Computed values

tetragonal Zn2SeS (P-4m2), Ce on the Zn site
functional: r2SCAN with HSE06 band edges
zero phonon line (hole capture at charge 0): 2.58 eV
relaxation energy (hole capture at charge 0): 0.25 eV
mean phonon energy (hole capture at charge 0): 23 meV
lower bound on the Huang Rhys factor (hole capture at charge 0): 11.1
classical barrier to nonradiative capture (hole capture at charge 0): 5.34 eV
emission peak if radiative (hole capture at charge 0): 2.32 eV

tetragonal Sc2Rh5SiB2 (P4/mbm), neutral B vacancy, B-rich
functional: r²SCAN
unrelaxed formation energy: 1.26 eV
change of net moment: 0.0 μB

BiTa7O19 (P-6c2), interstitial H
functional: r2SCAN with HSE06 band edges
transition level above valence band (+1/-1): 3.64 eV
transition level below conduction band (+1/-1): 0.78 eV

trigonal Zr5Te6 (P-3m1), (10-10)-oriented surface, Te termination above 2 Te, 2 Zr and Zr
functional: r2SCAN+rVV10
tensile surface stress averaged over directions: 0.5 N/m